Computed values

SrLaNO in R3m by DFT-PBEsol -> static dielectric constant 43
IrRbSe2 in R3m by DFT-PBEsol (remark: doubtful) -> static dielectric constant 12
CsAlS2 in C2/c by DFT-r2SCAN -> static dielectric constant 7
BiInO6SbSc in R3, at a pressure of 8 GPa by DFT-r2SCAN -> static dielectric constant 28
irarsite (IrAsS) in P213 by DFT-r2SCAN -> static dielectric constant 17
ClCs5F4 in C2/m by DFT-PBEsol -> static dielectric constant 13
CaBiAsO6 in P312, +1% biaxial strain in the (11-20) plane by DFT-r2SCAN -> static dielectric constant 11
ordered BaSe0.25Te0.75 in Pmmm by DFT-r2SCAN -> static dielectric constant 13
C5Si4Ti in I-4, +3.6% biaxial strain parallel to (001), zero out-of-plane strain by DFT-PBEsol -> static dielectric constant 15
lead niobate in C2/m by DFT-PBEsol -> static dielectric constant 29 [experiment: PbNb2O6 (Amm2): static permittivity 225 (poled piezoelectric ceramic)]
InLu7O12 in Pm, in the Sc7InO12 lattice by DFT-PBEsol -> static dielectric constant 16
α-elemental boron in R-3m, (0001) biaxial strain, ε = -2.4% by DFT-r2SCAN -> static dielectric constant 9 [experiment: unstrained B (β-rhombohedral, R-3m): static permittivity 10.6 (DC)]
Al3AsP2 in P3m1 by DFT-PBEsol -> static dielectric constant 11
BaSe2Sr5Te4 in C2/m by DFT-r2SCAN -> static dielectric constant 11
magnesium selenide in P4_2/mnm, (100) biaxial strain, ε = -0.8% by DFT-PBEsol -> static dielectric constant 7
potassium metatantalate in Pm-3m, [001], [110] shear strain component = +1.2% by DFT-PBEsol (remark: doubtful: two programs disagree under PBEsol) -> static dielectric constant 561 [experiment: unstrained KTaO3 (cubic, Pm-3m): static permittivity 243]
ordered Mg0.5Cd0.5O in Pmmn by DFT-PBEsol -> static dielectric constant 20
GaH2K in Cmcm by DFT-PBEsol (remark: doubtful) -> static dielectric constant 9
BrH4ILiNaO2 in Pm, at a pressure of 4 GPa by DFT (LDA) -> static dielectric constant 7
sodium hydride in R3m by DFT-r2SCAN -> static dielectric constant 9
Y2ScInN4 in I4/mmm by DFT-PBEsol (remark: doubtful) -> static dielectric constant 83
AsCs3S3 in R3m by DFT-PBEsol -> static dielectric constant 9
rubidium dibromoiodate in P6_3/mmc, in the KIBr2 lattice by DFT-PBEsol -> static dielectric constant 5
RbZn2BO3Br2 in R32 by DFT-PBEsol -> static dielectric constant 5
ordered Sr0.5Ca0.5O in I4_1/amd, [110] axis strained by +3%, remaining dimensions unchanged by DFT-r2SCAN -> static dielectric constant 27
Cs2H6InNa in Fm-3m by DFT-r2SCAN -> static dielectric constant 10
AlGaMgSSeTe2 in P1 by DFT-r2SCAN -> static dielectric constant 9
GeHfO8Zr2 in I-42m by r2SCAN+D3(BJ) -> static dielectric constant 22
AgBa2Cu3O4 in C2/m, ε_[010] = +2%, uniaxial by DFT-r2SCAN -> static dielectric constant 16
AgCsTe in P4/nmm by DFT-PBEsol (remark: doubtful) -> static dielectric constant 12
Ba2Bi2O2S3 in C2/m, (100) biaxial strain, ε = -2.25% by DFT-PBEsol -> static dielectric constant 33
Cl5SbSr4 in Immm by DFT-r2SCAN -> static dielectric constant 8